{"formula": "BaAg6Au6", "sg": "Immm", "xc": "r2SCAN meta-GGA", "absorption of a small sphere in water (400 to 700 nm) [μm²/μm³]": 34, "absorption of a small sphere in water (700 to 1350 nm) [μm²/μm³]": 3.5}
{"formula": "Ba4AuBi2", "sg": "R-3m, No. 166", "xc": "r2SCAN+rVV10", "plasma frequency [eV]": 2.00, "rms Fermi velocity [×10⁵ m/s]": 3.11, "resistivity times mean free path [×10⁻¹⁶ Ω m²]": 40.4, "lowest plasma frequency [eV]": 1.97, "highest plasma frequency [eV]": 2.05, "resistivity times mean free path along best axis [×10⁻¹⁶ Ω m²]": 38.4}